Simulation summary

Compound; System; Theory; Remark; Areal density of contacts from the film's Hf to the electrode's Ti [per nm²]; Shortest length of contacts from the film's Hf to the electrode's Ti [Å]; Mean length of contacts from the film's Hf to the electrode's Ti [Å]
a shorted capacitor of polar (Pca21) Hf0.5Zr0.5O2 (001) between Ti-ended TiN(111) electrodes; 8 cation planes thick, ordered alloy, rock-salt TiN strained to fit the film, abrupt single-domain model, polarization counted from cubic fluorite, with W in place of the metal of the electrode's first plane at its top interface, polarized toward the top interface, at the interface that the polarization points away from; r2SCAN+rVV10; not checked against measurements; 12.6; 2.95; 3.42